Calculated properties

formula & space group & method & remark & bulk modulus [GPa] \\
\hline
monoclinic NbRb3SSeTe2 & Cm & hybrid DFT (HSE06) & - & 12 \\
monoclinic BiPb3Ru2 & C2/m & PET-MAD-S 1.6 (machine-learned potential) & doubtful & 76 \\
monoclinic Al3As5GaIn & Cm & PET-OMAD-S (machine-learned potential) & - & 63 \\
tetragonal AsCsZn & P4/nmm & PET-OMAD-S (machine-learned potential) & - & 26 \\
tetragonal Fe2MoV & P4/mmm & DFT-PBEsol & - & 269 \\
monoclinic C2Mo2Ta & C2/m & DFT (r2SCAN) & - & 300 \\
monoclinic LiO2Sb & P21/m & SOGGA & - & 23 \\
monoclinic Ge4Ru2Y3 & C2/m & PET-MAD-S 1.6 (machine-learned potential) & - & 96 \\